TiN (Fm-3m), interstitial Pt
functional: DFT-r2SCAN
remark: not checked against measurements; it pushes an atom of N off its site
solution energy (against bulk Pt): 11.06 eV